Calculated properties

HSE06 + spin-orbit coupling predicts that free holes in Co1 In1 O6 Te1 (P312) has a Seebeck coefficient at 600 K (doping 1e+18 per cm³) of 821 μV/K, a Seebeck coefficient at 600 K (doping 1e+19 per cm³) of 623 μV/K, a Seebeck coefficient at 600 K (doping 1e+20 per cm³) of 425 μV/K and a Seebeck coefficient at 600 K (doping 1e+21 per cm³) of 232 μV/K.
HSE06 + spin-orbit coupling predicts that n-type carriers in Cu2 La1 O2 S2 Y1 (P4mm) has a Seebeck coefficient at 600 K (doping 1e+19 per cm³) of -282 μV/K and a Seebeck coefficient at 600 K (doping 1e+20 per cm³) of -120 μV/K.
HSE06 + spin-orbit coupling predicts that n-type carriers in Fe1 Ni1 Sb2 Ti2 (R3m) has a Seebeck coefficient at 600 K (doping 1e+18 per cm³) of -816 μV/K, a Seebeck coefficient at 600 K (doping 1e+19 per cm³) of -618 μV/K, a Seebeck coefficient at 600 K (doping 1e+20 per cm³) of -420 μV/K and a Seebeck coefficient at 600 K (doping 1e+21 per cm³) of -225 μV/K.
r2SCAN + spin-orbit coupling gives holes in Sr5Ge2N6 (C2/c) a Seebeck coefficient at 600 K (doping 1e+21 per cm³) of 122 μV/K.
r2SCAN + spin-orbit coupling gives free holes in Hg2 S3 Zn1 (P3m1) (remark: The undoped crystal's own electrons and holes change the coefficient by 10 μV/K or more up to 10¹⁹ per cm³ at 600 K and up to 10¹⁹ at 900 K, and the second set's often at heavier doping and lower temperature too. Those values, of which some even have their sign reversed, hang on the gap, and on giving electrons and holes the same relaxation time. r2SCAN usually makes a gap too narrow. HSE06 gives these bands a gap of 0.97 eV) a Seebeck coefficient at 600 K (doping 1e+18 per cm³) of -13 μV/K.
HSE06 + spin-orbit coupling gives free holes in Mo1 O4 Zn1 (C2/c) a Seebeck coefficient at 600 K (doping 1e+18 per cm³) of 775 μV/K, a Seebeck coefficient at 600 K (doping 1e+19 per cm³) of 577 μV/K, a Seebeck coefficient at 600 K (doping 1e+20 per cm³) of 381 μV/K and a Seebeck coefficient at 600 K (doping 1e+21 per cm³) of 200 μV/K.
HSE06 + spin-orbit coupling predicts that free holes in Al6 O11 Sr2 (Pnnm) (remark: The holes are so heavy that they may hop rather than move in bands, which the calculation assumes) has a Seebeck coefficient at 600 K (doping 1e+18 per cm³) of 711 μV/K, a Seebeck coefficient at 600 K (doping 1e+19 per cm³) of 513 μV/K, a Seebeck coefficient at 600 K (doping 1e+20 per cm³) of 312 μV/K and a Seebeck coefficient at 600 K (doping 1e+21 per cm³) of 96 μV/K.
HSE06 + spin-orbit coupling predicts that free holes in Ba1 Cu1 La1 S2 Se1 (Cmcm) has a Seebeck coefficient at 600 K (doping 1e+18 per cm³) of 648 μV/K, a Seebeck coefficient at 600 K (doping 1e+19 per cm³) of 451 μV/K, a Seebeck coefficient at 600 K (doping 1e+20 per cm³) of 264 μV/K and a Seebeck coefficient at 600 K (doping 1e+21 per cm³) of 115 μV/K.
r2SCAN + spin-orbit coupling predicts that free holes in B2 S3 (P2_1/c) has a Seebeck coefficient at 600 K (doping 1e+18 per cm³) of 667 μV/K, a Seebeck coefficient at 600 K (doping 1e+19 per cm³) of 469 μV/K, a Seebeck coefficient at 600 K (doping 1e+20 per cm³) of 275 μV/K and a Seebeck coefficient at 600 K (doping 1e+21 per cm³) of 122 μV/K.
HSE06 + spin-orbit coupling gives free holes in beta-Mg2V2O7 (remark: The holes are so heavy that they may hop rather than move in bands, which the calculation assumes) a Seebeck coefficient at 600 K (doping 1e+18 per cm³) of 808 μV/K, a Seebeck coefficient at 600 K (doping 1e+19 per cm³) of 610 μV/K, a Seebeck coefficient at 600 K (doping 1e+20 per cm³) of 412 μV/K and a Seebeck coefficient at 600 K (doping 1e+21 per cm³) of 218 μV/K.
HSE06 predicts that holes in SmIr3B2 (P6/mmm) has a Seebeck coefficient at 600 K (doping 1e+18 per cm³) of -10 μV/K, a Seebeck coefficient at 600 K (doping 1e+19 per cm³) of -10 μV/K, a Seebeck coefficient at 600 K (doping 1e+20 per cm³) of -10 μV/K and a Seebeck coefficient at 600 K (doping 1e+21 per cm³) of -9 μV/K.
HSE06 + spin-orbit coupling predicts that free holes in vacancy-ordered double perovskite Cs2PtI6 has a Seebeck coefficient at 600 K (doping 1e+18 per cm³) of 730 μV/K, a Seebeck coefficient at 600 K (doping 1e+19 per cm³) of 532 μV/K, a Seebeck coefficient at 600 K (doping 1e+20 per cm³) of 336 μV/K and a Seebeck coefficient at 600 K (doping 1e+21 per cm³) of 158 μV/K.